Crystal; Space group; Case; Functional; Remark; Result
TaMnNi6; P4/mmm; -; DFT-PBEsol; -; "c44 143.8 GPa; Poisson's ratio (Voigt–Reuss–Hill average) 0.292; polycrystalline longitudinal sound velocity 5.869 km/s; aggregate shear-wave velocity V_S 3.181 km/s; Θ_D (elastic) 469.7 K"
Pb5S2SeTe2; I4mm; +2.4% biaxial strain in the (110) plane, other dimensions held; LAK; doubtful; hole effective mass (harmonic mean over directions) 0.420 mₑ
Al2NP; R3m; -; LC-ωPBE; -; theoretical direct gap E_g,dir 5.301 eV
Na2Hg2AsP; P-4m2; -; DFT (r2SCAN); -; "crystal density 6.747 g/cc; nearest-neighbor distance averaged over all atoms 2.793 angstrom; lattice parameter a 4.585 angstrom; lattice constant c 6.475 angstrom; Hg-site bond length averaged over the 10 nearest neighbours 3.067 angstrom"
Cs3KRb2O6; Imm2; +1.2% biaxial strain in the (001) plane; hybrid DFT (HSE06); -; "longest center-to-vertex distance in the Rb coordination polyhedron 3.146 angstrom; relative change in the (001) interplanar spacing -0.618 %"
ordered In0.8Al0.2N; Cm; -; DFT-PBEsol; doubtful: the gap is so narrow that the bands may be crossed or inverted; theoretical direct gap E_g,dir 0.103 eV
MnAlB; C2/m; +1.2% biaxial strain in the (001) plane; PET-OMat-S (machine-learned potential); -; cell volume per atom 10.6 Å³/atom
Ca2La2Pd2CuAg; Cm; at 1.5 GPa; r2SCAN+SOC; -; DOS within ~0.2 eV of E_F 0.660 states/eV per atom